α-cristobalite SiO2(101) with 4.9 Cl per nm², etch step (*O)3SiCl + HCl(g) → (*O)2SiCl2 + *OH (HCl breaking the Si-O back bond), 1.63 nm² cell by r2SCAN+rVV10 (remark: charges from the smooth valence density) => Bader charge of the reacting O atom at the transition state -1.52 e, Bader charge of the reacting Si atom at the transition state 3.08 e, Bader charge of the reacting Cl atom at the transition state -0.71 e, Bader charge of the reacting H atom at the transition state 0.67 e